Within r2SCAN on r2SCAN+rVV10 geometries, a surface Cu atom (bonded to 9 Cu, and to C and Ni of the adsorbate; 0.1 Å above the adsorbate-free surface's top heavy atom; one of 3 alike) beside intact adsorbed Ni(CO)4 on bare Cu(111) (coverage 1.14 per nm²) is found to have a Bader charge of Cu (ground state) of 0.07 e and a Bader charge of Cu (with the core hole, counting its charge) of 0.54 e. Vacancy-mediated migration of Cu in ruthenium monosilicide (RuSi) (Pm-3m) (substituting for Si, as a complex with a vacant Si site) was studied in DFT-r2SCAN, where its Bader charge of Cu (at the transition state) equals 0.10 e, its magnetic moment of Cu (at the transition state) equals 0 μB, its relaxation volume (at the transition state) equals 0.3 Å³ and its shortest Cu-Ru distance (at the transition state) equals 2.31 Å.